According to r²SCAN, Fe8Hf3Sc [R3m, #160] has a Sc 3d contribution to N(EF) in states per eV per Sc atom of 0.31, a Hf 5d contribution to N(EF) in states per eV per Hf atom of 0.47 and a Fe 3d contribution to N(EF) in states per eV per Fe atom of 0.37.
At the r²SCAN level, Al3Ga4MgSr2 [P-4m2, #115] shows a Sr 4d contribution to N(EF) in states per eV per Sr atom of 0.20, a Ga 4s contribution to N(EF) in states per eV per Ga atom of 0.048, a Ga 4p contribution to N(EF) in states per eV per Ga atom of 0.28 and an Al 3p contribution to N(EF) in states per eV per Al atom of 0.12.
According to r²SCAN, Mn2Nb [Fd-3m, #227] has a Nb 4d contribution to N(EF) in states per eV per Nb atom of 1.30 and a Mn 3d contribution to N(EF) in states per eV per Mn atom of 0.85.
At the r2SCAN+rVV10 level, AuGaTe2 [Pna21] shows an Au 5d contribution to N(EF) in states per eV per Au atom of 0.001, a Ga 4s contribution to N(EF) in states per eV per Ga atom of 0.00, a Ga 4p contribution to N(EF) in states per eV per Ga atom of 0.00, a Te 5s contribution to N(EF) in states per eV per Te atom of 0.00 and a Te 5p contribution to N(EF) in states per eV per Te atom of 0.002.
At the r2SCAN+rVV10 level, Bi2RhSr [P4/nmm, #129] shows a Sr 4d contribution to N(EF) in states per eV per Sr atom of 0.33, a Rh 4d contribution to N(EF) in states per eV per Rh atom of 0.60, a Bi 6s contribution to N(EF) in states per eV per Bi atom of 0.018 and a Bi 6p contribution to N(EF) in states per eV per Bi atom of 0.39.
According to r2SCAN+rVV10, TlK2As [Pbcm, #57] has a Tl 6s contribution to N(EF) in states per eV per Tl atom of 0.038, a Tl 6p contribution to N(EF) in states per eV per Tl atom of 0.12, an As 4s contribution to N(EF) in states per eV per As atom of 0.002 and an As 4p contribution to N(EF) in states per eV per As atom of 0.42.
According to r²SCAN, Ti2TaMo2 [R-3m] has a Ti 3d contribution to N(EF) in states per eV per Ti atom of 1.35, a Ta 5d contribution to N(EF) in states per eV per Ta atom of 0.69 and a Mo 4d contribution to N(EF) in states per eV per Mo atom of 0.70.
At the r²SCAN level, GaCa2Ge [Amm2, #38] shows a Ca 3d contribution to N(EF) in states per eV per Ca atom of 0.22, a Ga 4s contribution to N(EF) in states per eV per Ga atom of 0.011, a Ga 4p contribution to N(EF) in states per eV per Ga atom of 0.36, a Ge 4s contribution to N(EF) in states per eV per Ge atom of 0.002 and a Ge 4p contribution to N(EF) in states per eV per Ge atom of 0.17.